Simulation summary

Crystal & Symmetry & System & Functional & Remark & Result \\
\hline
4H-SiC & P63mc & In on Si's site, on the hexagonal site of Si, net spin 1 μB at charge 0 and 0 μB at charge -1 & HISS & from an extrapolated curve; such barriers missed their lab check, and real ones can be far lower & ΔE_b for hole capture, q = -1 (classical, from potential energy curves along the configuration coordinate) 0.05 eV \\
InGaZnO4 with an amorphous structure & - & Zn atom (bonded to 5 O at 1.97 to 2.20 Å) (the higher in coupling of 2 such), quenched sample no. 7, free of defects & r2SCAN & such values missed their lab check; a learned potential made the glass & C_Q(⁶⁷Zn) 24.7 MHz; η_Q 0.06 \\